[r2SCAN+rVV10] C12H22Cl2MgN10O6 (P-1): ΔE(VB1–VB2) = 0.29 eV
[r2SCAN+rVV10] ThLiRbSe3 (Cmcm): DOS effective mass m_d* of the conduction band = 0.98 m₀, effective DOS N_c (T = 300 K) = 2.4e+19 cm⁻³, spacing of the two lowest CBs = 0.14 eV, hole eff. mass = 2.0 m₀, m_h* (DOS) = 4.5 m₀, effective density of states in the valence band at 300 K = 2.4e+20 cm⁻³
[DFT-r2SCAN] CuPdSr6 (R-3): net magnetization = 0.03 μB per atom
[DFT-r2SCAN] CuPt4Mg5 (P4/mmm): B_0 = 120 GPa
[DFT-r2SCAN] Y4PdZn (F-43m): Y 4d electron count per atom (filled states) = 2.1, band center ε_4d − E_F of occupied Y states = -1.36 eV, Pd 4d electron count per atom (filled states) = 9.2, band center ε_4d − E_F of occupied Pd states = -3.74 eV, Zn 3d electron count per atom (filled states) = 9.9, band center ε_3d − E_F of occupied Zn states = -6.89 eV
[DFT-r2SCAN] Sr2Ni4Sn3Ge (P-4m2): mass per unit volume = 6.98 g/cm3
[DFT-r2SCAN] Ga6Mn2Hf3 (Pmmn): maximum spin moment within an atomic sphere = 3.32 μB, min E(other magnetic orders) − min E(altermagnetic orders) = -45 meV per magnetic atom
[DFT-r2SCAN] PtUGe (Pnma): D(E_F) with spin-orbit interaction = 0.68 per eV per atom